Computed values

GAM run on Al5Ta4 in I4/mmm finished: density of states within about 0.4 eV of the Fermi level = 0.417 states/eV per atom
DFT-HSE06 run on GeSi6C6Sn in Cm, neutral Si vacancy (site 4 of 6), 42-atom cell finished: density of states within about 0.4 eV of the Fermi level = 0.159 states/eV per atom
r2SCAN+rVV10 run on Al2Ca2Ga in C2/m finished: density of states within about 0.4 eV of the Fermi level = 0.408 states/eV per atom
OFR2 run on AsIn4N2Sb in Pmm2, neutral Sb_As, 32-site supercell finished: density of states within about 0.4 eV of the Fermi level = 0.268 states/eV per atom
DFT-HSE06 run on Ge3InIr4Sr2 in C222, Cu_Ge (4-fold site), 1-in-9 replacement finished: density of states within about 0.4 eV of the Fermi level = 0.309 states/eV per atom
DFT-PBEsol run on rutile manganese dioxide, Cr_Mn, 1-in-8 replacement finished: density of states within about 0.4 eV of the Fermi level = 0.294 states/eV per atom, spin polarisation near the Fermi level = -18.78 %, net spin moment of the cell = 1.345 μB, largest spin moment on one atom = 2.160 μB
DFT (LDA) run on C4Nb3Ti5 in Cm, neutral v_C (site 3 of 3), 24-site supercell finished: density of states within about 0.4 eV of the Fermi level = 0.743 states/eV per atom
optB86b-vdW run on BaCaCu2Si2 in P-3m1, neutral Ca_i, 24-site supercell finished: density of states within about 0.4 eV of the Fermi level = 0.521 states/eV per atom
DFT-PBEsol run on Al7CuNiPt3 in Amm2, neutral v_Al (site 2 of 5), 24-site supercell finished: density of states within about 0.4 eV of the Fermi level = 0.440 states/eV per atom
DFT-PBEsol run on V3N2 in R-3c, neutral N vacancy, 40-atom cell finished: density of states within about 0.4 eV of the Fermi level = 0.677 states/eV per atom
DFT-HSE06 run on Cd2Mg2S3Te in Cmmm, neutral v_Te, 32-site supercell finished: density of states within about 0.4 eV of the Fermi level = 0.031 states/eV per atom
DFT-PBEsol run on Mn5Si3-type Si3Y5, Pd_Y (8-fold site), Pd doping level: 10% finished: density of states within about 0.4 eV of the Fermi level = 0.685 states/eV per atom
DFT (LDA) run on Ca5SbZn2 in Fmmm, neutral v_Sb, 32-site supercell finished: density of states within about 0.4 eV of the Fermi level = 0.886 states/eV per atom
GAM run on MgTiZn2 in P4/mmm finished: density of states within about 0.4 eV of the Fermi level = 0.573 states/eV per atom
DFT-r2SCAN run on MgLa3Al2 in P-3m1, neutral Al vacancy (site 3 of 3), 48-atom cell finished: density of states within about 0.4 eV of the Fermi level = 0.753 states/eV per atom
DFT-HSE06 run on GeHf3Si2Ti3 in P31m, Zr_Hf, 1-in-9 replacement finished: density of states within about 0.4 eV of the Fermi level = 0.426 states/eV per atom
r2SCAN+D3(BJ)-ATM run on Ba2Ir3O8 in C2/m finished: density of states within about 0.4 eV of the Fermi level = 0.436 states/eV per atom
DFT-PBEsol run on L12 Pt3Ti, Au_Pt, 1-in-24 replacement finished: density of states within about 0.4 eV of the Fermi level = 0.920 states/eV per atom
DFT-HSE06 run on Ta2NbMoSe8 in P-6m2 finished: density of states within about 0.4 eV of the Fermi level = 0.436 states/eV per atom
GFN1-xTB (tight binding) run on Mo2S8TaW in Pm, neutral v_S (site 4 of 8), 24-site supercell finished: density of states within about 0.4 eV of the Fermi level = 0.416 states/eV per atom
DFT-PBEsol run on AlHfInTi in I4/mmm finished: density of states within about 0.4 eV of the Fermi level = 0.730 states/eV per atom, shear modulus (Hill average) = 60.65 GPa, Young's modulus (Hill average) = 154.3 GPa, highest zone-centre vibration of the computed cell = 326.9 cm⁻¹, energy of mixing from Ti2InAl and Hf2InAl in the P4/mmm structure = 4.654 meV/atom, Poisson's ratio (Hill average) = 0.272
DFT-HSE06 run on HfMoN2 in P312, V substituting for Mo (site 3 of 3), 1 in 9 finished: density of states within about 0.4 eV of the Fermi level = 0.248 states/eV per atom
DFT-PBEsol run on Ta2TiW5 in I4/mmm, Sc_Ti, 1-in-4 replacement finished: density of states within about 0.4 eV of the Fermi level = 0.853 states/eV per atom
AM05 run on YHfGe in P4/nmm, Sc substituting for Hf, 1 in 8 finished: density of states within about 0.4 eV of the Fermi level = 0.835 states/eV per atom